DFT results

Calculations on Nb-doped MoS2 (10^20.51 cm⁻³) grown at 1100 °C with an anion share of 0.7 with HSE06 defect energies with mass action yield a log10 of the holes per cm³ of 20.51 and a supersaturation of -0.0458 eV.

With HSE (33% exact exchange) defect energies in mass action, we obtain for Zn-doped GaAs (10^17.6 cm⁻³) grown at 500 °C with an anion share of 0.5 a log10 of the holes per cm³ of 17.54 and a supersaturation of -0.499 eV.

With VASP (PBEsol with hybrid band edges), we obtain for CuI with 40% CuBr, doped with 10^18.5 cm⁻³ Li, grown at 200 °C with anion share 1 a log10 of the holes per cm³ of 18.37 and a log10 of the compensating charge per cm³ of 17.12.

With VASP (PBEsol), we obtain for Zn-doped GaSb (10^19.6 cm⁻³) grown at 700 °C with an anion share of 0.4 a log10 of the holes per cm³ of 19.72, a log10 of the compensating charge per cm³ of 15.25, a log10 of the solubility per cm³ of 20.66 and a supersaturation of -0.584 eV.

With VASP (PBEsol with hybrid band edges), we obtain for CdTe, doped with 10^18.5 cm⁻³ Cu, grown at 900 °C with anion share 0.9 a log10 of the holes per cm³ of 17.50, an acceptor level of 0.143 eV, a log10 of the solubility per cm³ of 19.72 and a supersaturation of -0.326 eV.

Calculations on Na-doped SnSe (10^20.03 cm⁻³) grown at 700 °C with an anion share of 1 with HSE (33% exact exchange) defect energies in mass action yield a log10 of the holes per cm³ of 20.06, a log10 of the compensating charge per cm³ of 17.11, a log10 of the solubility per cm³ of 20.11 and a supersaturation of -0.0325 eV.

Calculations on AlSb, doped with 10^18.5 cm⁻³ Si, grown at 900 °C with anion share 0.2 with VASP (PBEsol) yield a log10 of the holes per cm³ of 18.50, a log10 of the solubility per cm³ of 19.84 and a supersaturation of -0.443 eV.

Calculations on Ge-doped AlSb (10^19 cm⁻³) grown at 800 °C with an anion share of 0.5 with VASP (PBEsol with hybrid band edges) yield a log10 of the holes per cm³ of 18.67, a log10 of the solubility per cm³ of 19.93 and a supersaturation of -0.209 eV.

With our DFT code (r2SCAN), we obtain for GaSe, doped with 10^19 cm⁻³ Cd, grown at 900 °C with anion share 1 a log10 of the holes per cm³ of 18.30, an acceptor level of 0.124 eV and a supersaturation of 0.390 eV.

With HSE (25% exact exchange in Si, 33% in Ge) defect energies in mass action, we obtain for boron-doped silicon with a dopant concentration of 10^20 cm⁻³, grown at 1200 °C under a hydrogen partial pressure of 10^−4 bar a log10 of the holes per cm³ of 20.00 and a supersaturation of 0.175 eV.

Calculations on a solid solution of 23% Ge in Si grown at 700 °C and containing 10^18.7 Zn dopant atoms per cm³ with VASP (PBEsol) yield a log10 of the holes per cm³ of 18.38, a log10 of the compensating charge per cm³ of 15.3 and a supersaturation of 0.528 eV.

With HSE (33% exact exchange) defect energies in mass action, we obtain for Mg-doped GaAs (10^19.8 cm⁻³) grown at 1000 °C with an anion share of 0.72 a log10 of the holes per cm³ of 19.76, a log10 of the solubility per cm³ of 19.41 and a supersaturation of 0.189 eV.

Calculations on aluminum-doped 4H-SiC with a doping concentration of 10^17.8 cm⁻³, annealed at 1200 °C after growth at 1500 °C, an anion share of 0.1 and a hydrogen pressure of 10^−1 bar with our DFT code (r2SCAN) (remark: hydrogen from H2 or its compound with the anion, whichever gives it the lower chemical potential) yield a log10 of the holes per cm³ of 17.31, an acceptor level of 0.160 eV and a supersaturation of -1.21 eV.

With our DFT code (r2SCAN), we obtain for Nb-doped WSe2 (10^20.65 cm⁻³) grown at 1100 °C with an anion share of 0.52 a log10 of the holes per cm³ of 20.65, a log10 of the solubility per cm³ of 21.08 and a supersaturation of -0.297 eV.

With VASP (PBEsol), we obtain for Si, doped with 10^19.8 cm⁻³ Ga and 10^18.4 cm⁻³ Sb, grown at 850 °C a log10 of the holes per cm³ of 19.78 and a log10 of the compensating charge per cm³ of 18.01.

With our DFT code (r2SCAN), we obtain for cadmium-doped CuInSe2 with a dopant concentration of 10^18 cm⁻³, grown at 450 °C with anion and copper shares of 0.8 and 1 respectively a log10 of the holes per cm³ of 20.69, a log10 of the compensating charge per cm³ of 15.29 and a supersaturation of -0.461 eV.

Calculations on Be-doped GaAs (10^19 cm⁻³) grown at 600 °C with an anion share of 0.5 with our DFT code (r2SCAN) yield a log10 of the holes per cm³ of 19.00 and a supersaturation of -0.545 eV.

Calculations on SnS with 10% SnSe, doped with 10^19.42 cm⁻³ Li, grown at 200 °C with anion share 1 and 10^−1.5 bar of hydrogen, annealed at 200 °C with our DFT code (r2SCAN) (remark: hydrogen from H2 or its compound with the anion, whichever gives it the lower chemical potential) yield a log10 of the holes per cm³ of 19.43, a log10 of the solubility per cm³ of 19.83 and a supersaturation of -0.0943 eV.

Calculations on diamond (C) containing 10^19.7 B atoms/cm³ after growth at 1700 °C with VASP (PBEsol with hybrid band edges) yield a log10 of the holes per cm³ of 17.65, a log10 of the solubility per cm³ of 19.76 and a supersaturation of -0.0437 eV.

With VASP (PBEsol with hybrid band edges), we obtain for WS2 grown in a hydrogen ambient (10^−0.5 bar, 675 °C, anion share 0.6) with As at a doping level of 10^15.3 cm⁻³ and given a post-growth anneal at 650 °C (remark: hydrogen from H2 or its compound with the anion, whichever gives it the lower chemical potential) a log10 of the holes per cm³ of 15.12, an acceptor level of 0.195 eV, a log10 of the solubility per cm³ of 16.22 and a supersaturation of -0.197 eV.

With VASP (PBEsol with hybrid band edges), we obtain for SnS grown at 350 °C and anion share 1 with Na and Pb doping concentrations of 10^16.5 and 10^19.4 cm⁻³ a log10 of the holes per cm³ of 18.61, an acceptor level of 0.00140 eV, a log10 of the solubility per cm³ of 19.87 and a supersaturation of -0.277 eV.

With VASP (PBEsol with hybrid band edges), we obtain for beryllium-doped GaP containing 25 mol% GaAs, with a dopant concentration of 10^17.25 cm⁻³, after growth in 10^−1 bar of hydrogen at 600 °C and anion share 0.4 followed by annealing at 475 °C a log10 of the holes per cm³ of 17.22, an acceptor level of 0.0345 eV, a log10 of the compensating charge per cm³ of 12.08 and a supersaturation of -0.516 eV.

Calculations on CuGaSe2 grown in a hydrogen ambient (10^0 bar, 950 °C, anion share 0.9, Cu share 1) with Zn at a doping level of 10^20.7 cm⁻³ and given a post-growth anneal at 400 °C with HSE (33% exact exchange) defect energies with mass action yield a log10 of the holes per cm³ of 19.99, a log10 of the compensating charge per cm³ of 20.32, a log10 of the solubility per cm³ of 20.86 and a supersaturation of -0.0391 eV.

With VASP (PBEsol with hybrid band edges), we obtain for GaP alloyed with 10% GaAs, co-doped with 10^19.9 cm⁻³ Be and 10^19.5 cm⁻³ Te and grown at 1000 °C with an anion share of 0.45 a log10 of the holes per cm³ of 19.38, a log10 of the solubility per cm³ of 20.26 and a supersaturation of -0.0840 eV.

Calculations on InAs–GaAs mixed crystal with 6% GaAs and Hg impurities at a density of 10^19.39 cm⁻³ (growth conditions: 900 °C, anion share 0.53) with our DFT code (r2SCAN) yield a log10 of the holes per cm³ of 19.38, a log10 of the compensating charge per cm³ of 17.2 and a supersaturation of 0.176 eV.

Calculations on germanium containing 10^19.75 gallium atoms per cm³ and grown at 900 °C with HSE with exchange set by host (25% Si, 33% Ge) yield a log10 of the holes per cm³ of 19.75, an acceptor level of 0.00983 eV and a supersaturation of -0.644 eV.

With our DFT code (r2SCAN), we obtain for SnS–SnSe mixed crystal with 50% SnSe and Li impurities at a density of 10^19.6 cm⁻³ (growth conditions: 650 °C, anion share 1) a log10 of the holes per cm³ of 20.34, a log10 of the compensating charge per cm³ of 15.07 and a supersaturation of -0.263 eV.

Calculations on 4H-SiC:B ([B] = 10^16 cm⁻³, growth temperature 1800 °C, anion share 0.9) with VASP (PBEsol with hybrid band edges) yield a log10 of the holes per cm³ of 14.65, a log10 of the compensating charge per cm³ of 13.49, a log10 of the solubility per cm³ of 18.95 and a supersaturation of -1.58 eV.

With VASP (PBEsol), we obtain for WS2 grown in a hydrogen ambient (10^−3.5 bar, 1100 °C, anion share 0.3) with Ta at a doping level of 10^20.4 cm⁻³ and given a post-growth anneal at 425 °C (remark: hydrogen from H2 or its compound with the anion, whichever gives it the lower chemical potential) a log10 of the holes per cm³ of 20.40, a log10 of the solubility per cm³ of 20.97 and a supersaturation of -0.439 eV.

With our DFT code (r2SCAN), we obtain for N-doped Cu2O (10^15 cm⁻³) grown at 650 °C with an anion share of 0 a log10 of the holes per cm³ of 19.27, a log10 of the compensating charge per cm³ of 14.23 and a supersaturation of -0.115 eV.

Calculations on ZnTe grown in a hydrogen ambient (10^−1 bar, 780 °C, anion share 1) with Li at a doping level of 10^16 cm⁻³ and given a post-growth anneal at 500 °C with VASP (PBEsol with hybrid band edges) yield a log10 of the holes per cm³ of 17.18, a log10 of the compensating charge per cm³ of 14.34 and a supersaturation of -1.01 eV.

Calculations on GaSb grown in a hydrogen ambient (10^−3 bar, 520 °C, anion share 0) with Ge at a doping level of 10^19.1 cm⁻³ and given a post-growth anneal at 350 °C with VASP (PBEsol with hybrid band edges) yield a log10 of the holes per cm³ of 19.11, a log10 of the solubility per cm³ of 20.27 and a supersaturation of -0.430 eV.